Simulation summary

Compound; Symmetry; experiment; Theory; Remark; Result
cubic RbSm3F10; Fm-3m, cubic; -; r2SCAN shifted to the HSE06 gap; 4f levels left out; "long-wavelength limit of the optical refractive index n∞ 1.52; high-frequency dielectric constant 2.33; refractive index at 589 nm 1.53; V-number 99; direct absorption edge (α = 1 μm⁻¹) 9.26 eV; calculated E_onset − Eg 0.26 eV"
Ag3(SeO4)F; P-43m; -; r2SCAN shifted to the HSE06 gap; -; "long-wavelength limit of the optical refractive index n∞ 1.92; high-frequency dielectric constant 3.68; refractive index at 589 nm 1.98; direct absorption edge (α = 1 μm⁻¹) 2.95 eV; calculated E_onset − Eg 0.95 eV; direct absorption edge (α = 10 μm⁻¹) 3.78 eV"
orthorhombic CaCoSi4O10; Ccce, orthorhombic; -; r2SCAN+U shifted to the HSE06 gap; -; "long-wavelength limit of the optical refractive index n∞ 1.60; high-frequency dielectric constant 2.58; refractive index at 589 nm 1.62; static electronic birefringence 0.017; Δn(589 nm) 0.019; V-number 64"
Cd2Fe(PO4)2; P-1; -; r2SCAN+U shifted to the HSE06 gap; -; "long-wavelength limit of the optical refractive index n∞ 1.73; high-frequency dielectric constant 3.01; refractive index at 589 nm 1.76; static electronic birefringence 0.032; Δn(589 nm) 0.033; V-number 45"
monoclinic (VO)2(SeO3)3; P2_1/c, monoclinic; -; r2SCAN shifted to the HSE06 gap; -; "long-wavelength limit of the optical refractive index n∞ 2.09; high-frequency dielectric constant 4.36; refractive index at 589 nm 2.18; static electronic birefringence 0.052; Δn(589 nm) 0.064; V-number 15"
Na2ReH9; Pnma; -; r2SCAN shifted to the HSE06 gap; -; "long-wavelength limit of the optical refractive index n∞ 1.80; high-frequency dielectric constant 3.23; refractive index at 589 nm 1.83; static electronic birefringence 0.012; Δn(589 nm) 0.013; V-number 38"
MgTi2O2(PO4)2; Fdd2; -; r2SCAN shifted to the HSE06 gap; -; "long-wavelength limit of the optical refractive index n∞ 1.86; high-frequency dielectric constant 3.47; refractive index at 589 nm 1.91; static electronic birefringence 0.128; Δn(589 nm) 0.148; V-number 27"
orthorhombic Sr4BiS2; Cmcm, orthorhombic; -; r2SCAN+rVV10 shifted to the HSE06 gap; -; "long-wavelength limit of the optical refractive index n∞ 2.83; high-frequency dielectric constant 7.98; refractive index at 589 nm 2.64; static electronic birefringence 0.204; Δn(589 nm) 0.249; direct absorption edge (α = 1 μm⁻¹) 0.88 eV"
monoclinic Ca3Al2(SO4)(OH)2F8·2H2O; C2/c, monoclinic; refractive index 1.484 (creedite, single crystal, at 589 nm, greatest principal value); r2SCAN shifted to the HSE06 gap; -; "long-wavelength limit of the optical refractive index n∞ 1.49; high-frequency dielectric constant 2.22; refractive index at 589 nm 1.50; static electronic birefringence 0.014; Δn(589 nm) 0.014; V-number 96"
rhombohedral KAg2CrCl6; R3, rhombohedral; -; r2SCAN+U+rVV10 shifted to the HSE06 gap; -; "long-wavelength limit of the optical refractive index n∞ 1.89; high-frequency dielectric constant 3.58; refractive index at 589 nm 1.96; static electronic birefringence 0.015; Δn(589 nm) 0.016; V-number 16"
triclinic RbTlCoO3; P-1, triclinic; -; r2SCAN+U shifted to the HSE06 gap; -; "long-wavelength limit of the optical refractive index n∞ 2.03; high-frequency dielectric constant 4.11; refractive index at 589 nm 2.15; static electronic birefringence 0.243; Δn(589 nm) 0.353; direct absorption edge (α = 1 μm⁻¹) 1.72 eV"
HgGaAlSe2S2; C2; -; r2SCAN+rVV10 shifted to the HSE06 gap; -; "long-wavelength limit of the optical refractive index n∞ 2.51; high-frequency dielectric constant 6.30; refractive index at 589 nm 2.71; static electronic birefringence 0.091; Δn(589 nm) 0.150; direct absorption edge (α = 1 μm⁻¹) 2.46 eV"